{"formula": "Ti3Au5", "sg": "P4/mmm", "case": "(1 1 0) face, d_slab = 4.8 Å", "xc": "HSE", "D(E) averaged from about 0.2 eV below to about 0.2 eV above E_F [states/eV per atom]": 0.426, "spin polarization P close to the Fermi level [%]": -13.12, "max. atomic spin moment m_s [Bohr magnetons]": 1.309}